DFT results

r2SCAN meta-GGA predicts that La8CoIrAu2 (P2/m) has a 5d orbital population per La atom (occupied states) of 2.2, a band center ε_5d − E$_{F}$ of occupied La states of -1.51 eV, a 4f orbital population per La atom (occupied states) of 0.2, a band center ε_4f − E$_{F}$ of occupied La states of -1.67 eV, a 3d orbital population per Co atom (occupied states) of 7.9 and a band center ε_3d − E$_{F}$ of occupied Co states of -1.80 eV.
r2SCAN meta-GGA predicts that Heusler ScCo$_{2}$Sn has a 3d orbital population per Sc atom (occupied states) of 2.1, a band center ε_3d − E$_{F}$ of occupied Sc states of -2.26 eV, a 3d orbital population per Co atom (occupied states) of 7.9, a band center ε_3d − E$_{F}$ of occupied Co states of -2.04 eV, a 5s orbital population per Sn atom (occupied states) of 1.3 and a band center ε_5s − E$_{F}$ of occupied Sn states of -8.65 eV.
r2SCAN+U predicts that TlFeOsO$_{6}$ (P312) has a 6s orbital population per Tl atom (occupied states) of 0.9, a band center ε_6s − E$_{F}$ of occupied Tl states of -6.08 eV, a 6p orbital population per Tl atom (occupied states) of 0.6, a band center ε_6p − E$_{F}$ of occupied Tl states of -4.93 eV, a 3d orbital population per Fe atom (occupied states) of 5.6 and a band center ε_3d − E$_{F}$ of occupied Fe states of -6.55 eV.
r2SCAN+U gives Cs2NaUOF5 (I4mm) a 5p orbital population per Cs atom (occupied states) of 5.9, a Cs 5p-band center vs. VBM (occupied states) of -9.00 eV, a 6d orbital population per U atom (occupied states) of 1.3, a U 6d-band center vs. VBM (occupied states) of -5.63 eV, a 5f orbital population per U atom (occupied states) of 2.8 and a U 5f-band center vs. VBM (occupied states) of -1.14 eV.
r2SCAN meta-GGA gives Ni$_{2}$ZnGa$_{2}$ (P4/mbm) a 3d orbital population per Ni atom (occupied states) of 9.0, a band center ε_3d − E$_{F}$ of occupied Ni states of -2.24 eV, a 3d orbital population per Zn atom (occupied states) of 10, a band center ε_3d − E$_{F}$ of occupied Zn states of -7.77 eV, a 4s orbital population per Ga atom (occupied states) of 1.2 and a band center ε_4s − E$_{F}$ of occupied Ga states of -7.39 eV.
r2SCAN meta-GGA gives Nd$_{3}$Tl$_{5}$ (Cmcm) a 5d orbital population per Nd atom (occupied states) of 2.2, a band center ε_5d − E$_{F}$ of occupied Nd states of -1.80 eV, a 6s orbital population per Tl atom (occupied states) of 1.3, a band center ε_6s − E$_{F}$ of occupied Tl states of -6.51 eV, a 6p orbital population per Tl atom (occupied states) of 1.9 and a band center ε_6p − E$_{F}$ of occupied Tl states of -2.13 eV.
r2SCAN meta-GGA gives ZrRhPdGa (I-4m2) a 4d orbital population per Zr atom (occupied states) of 2.9, a band center ε_4d − E$_{F}$ of occupied Zr states of -3.16 eV, a 4d orbital population per Rh atom (occupied states) of 8.3, a band center ε_4d − E$_{F}$ of occupied Rh states of -2.97 eV, a 4d orbital population per Pd atom (occupied states) of 9.2 and a band center ε_4d − E$_{F}$ of occupied Pd states of -4.11 eV.
r2SCAN meta-GGA predicts that RhPdZnSn (I-4m2) has a 5s orbital population per Sn atom (occupied states) of 1.4, a band center ε_5s − E$_{F}$ of occupied Sn states of -8.85 eV, a 5p orbital population per Sn atom (occupied states) of 2.9 and a band center ε_5p − E$_{F}$ of occupied Sn states of -4.49 eV.
r2SCAN meta-GGA gives Pt$_{2}$Zn$_{3}$ (Fdd2) a 5d orbital population per Pt atom (occupied states) of 9.4, a band center ε_5d − E$_{F}$ of occupied Pt states of -3.24 eV, a 3d orbital population per Zn atom (occupied states) of 10 and a band center ε_3d − E$_{F}$ of occupied Zn states of -7.39 eV.
r2SCAN meta-GGA gives La$_{5}$Ga$_{2}$Te (I4/mcm) a 4p orbital population per Ga atom (occupied states) of 2.1, a band center ε_4p − E$_{F}$ of occupied Ga states of -1.26 eV, a 5s orbital population per Te atom (occupied states) of 1.6, a band center ε_5s − E$_{F}$ of occupied Te states of -12.16 eV, a 5p orbital population per Te atom (occupied states) of 4.4 and a band center ε_5p − E$_{F}$ of occupied Te states of -4.00 eV.
r2SCAN meta-GGA gives KPbB$_{5}$O$_{9}$ (P2$_{1}$/c) a 3p orbital population per K atom (occupied states) of 6.0, a K 3p-band center vs. VBM (occupied states) of -11.15 eV, a 6s orbital population per Pb atom (occupied states) of 1.9, a Pb 6s-band center vs. VBM (occupied states) of -4.87 eV, a 6p orbital population per Pb atom (occupied states) of 0.8 and a Pb 6p-band center vs. VBM (occupied states) of -2.71 eV.
r2SCAN meta-GGA predicts that Ca$_{2}$AuGeSi$_{2}$ (Fmmm) has a 5d orbital population per Au atom (occupied states) of 9.7, a band center ε_5d − E$_{F}$ of occupied Au states of -5.65 eV, a 4s orbital population per Ge atom (occupied states) of 1.4, a band center ε_4s − E$_{F}$ of occupied Ge states of -9.33 eV, a 4p orbital population per Ge atom (occupied states) of 3.5 and a band center ε_4p − E$_{F}$ of occupied Ge states of -3.26 eV.
r2SCAN+U gives K$_{2}$AcPu$_{3}$O$_{12}$ (C2/m) a 6d orbital population per Pu atom (occupied states) of 1.5, a Pu 6d-band center vs. VBM (occupied states) of -3.90 eV, a 5f orbital population per Pu atom (occupied states) of 4.7, a Pu 5f-band center vs. VBM (occupied states) of -2.34 eV, a 2p orbital population per O atom (occupied states) of 4.5 and an O 2p-band center vs. VBM (occupied states) of -2.83 eV.
r2SCAN meta-GGA predicts that ScCoPtIn (F-43m) has a 5s orbital population per In atom (occupied states) of 1.2, a band center ε_5s − E$_{F}$ of occupied In states of -6.60 eV, a 5p orbital population per In atom (occupied states) of 2.6 and a band center ε_5p − E$_{F}$ of occupied In states of -3.27 eV.
r2SCAN meta-GGA predicts that Sc$_{4}$SbP$_{2}$ (Cmcm) has a 3p orbital population per P atom (occupied states) of 4.1 and a band center ε_3p − E$_{F}$ of occupied P states of -3.38 eV.
r2SCAN meta-GGA predicts that CeMnIrSi2 (I-4m2) has a 5d orbital population per Ir atom (occupied states) of 8.1, a band center ε_5d − E$_{F}$ of occupied Ir states of -3.46 eV, a 3p orbital population per Si atom (occupied states) of 2.9 and a band center ε_3p − E$_{F}$ of occupied Si states of -3.68 eV.